First-principles data

Experiment gives unstrained Cu2PbGeS4 (trigonal) a band gap of 1.55 eV. HSE06 predicts that Cu2PbGeS4 (I-4) (+2.4% biaxial strain in the (001) plane) has a calculated electronic band gap of 1.39 eV. PBE gives SbGaP2 (P3m1) (at 6 GPa) a volume of 23.3 Å3/atom. PBE gives TaNbCN (Pmm2) a near-Fermi-level density of states (DOS, window half-width ≈ 0.2 eV) of 0.551 states/eV per atom and an average Fermi velocity of 3.659 10⁵ m/s. PBE+U predicts that GdCoPd12 (Fm-3c) has a formation enthalpy of -0.11 eV atom⁻¹.